{"formula": "strontium hafnate (SrHfO₃)", "sg": "#63", "case": "free holes", "xc": "HSE06+SOC", "Seebeck coefficient at 300 K (doping 1e+18 per cm³) [μV/K]": 684, "Seebeck coefficient at 300 K (doping 1e+19 per cm³) [μV/K]": 486, "Seebeck coefficient at 300 K (doping 1e+20 per cm³) [μV/K]": 293, "Seebeck coefficient at 300 K (doping 1e+21 per cm³) [μV/K]": 135}